| Crystal | Space group | System | Functional | Remark | Result |
|---|---|---|---|---|---|
| boron monoarsenide | F-43m, #216 | Cd substituting for B at the B core of a 30° Shockley partial, Burgers vector 1/6⟨112⟩, line along ⟨110⟩, glide plane (111), core structure: glide set, with its core atoms paired along the line, one defect per 13.5 Å of line | r²SCAN | this method missed its lab check in Si; includes the potential of a charged line, which depends on the cell | E_b to the dislocation (q = +1, E_b > 0 attractive) 1.59 eV |
| carborundum | F-43m, #216 | Si-site Fe at the 90° C-core Shockley partial, Burgers vector 1/6⟨112⟩, line along ⟨110⟩, glide plane (111), core structure: glide set, with the double-period reconstruction, one defect per 12.3 Å of line | r²SCAN | this method missed its lab check in Si | defect–dislocation interaction energy, attraction counted as positive, Fermi energy 0.52 eV above the valence band edge 1.18 eV; defect–dislocation interaction energy, attraction counted as positive, Fermi energy 1.72 eV above the valence band edge 0.85 eV |
| indium(III) phosphide | F-43m, #216 | Si substituting for P at the P core of a 30° Shockley partial, Burgers vector 1/6⟨112⟩, line along ⟨110⟩, glide plane (111), core structure: glide set, with its core atoms paired along the line, one defect per 16.7 Å of line | dielectric-dependent r2SCAN hybrid on r2SCAN geometries | the same calculation in r2SCAN missed its lab check in Si; includes the potential of a charged line, which depends on the cell | E_b to the dislocation (q = -1, E_b > 0 attractive) 0.74 eV |
| elemental silicon | Fd-3m, #227 | 90° Shockley partial dislocation with an Be interstitial, Burgers vector 1/6⟨112⟩, line along ⟨110⟩, glide plane (111), core structure: glide set, with the single-period reconstruction, one defect per 15.4 Å of line | dielectric-dependent r2SCAN hybrid on r2SCAN geometries | the same calculation in r2SCAN missed its lab check; the clean core has a lower form, which was corrected for | defect–dislocation binding energy at midgap E_F, q = 0 at the core and q = +1 in the bulk, positive for attraction 1.06 eV |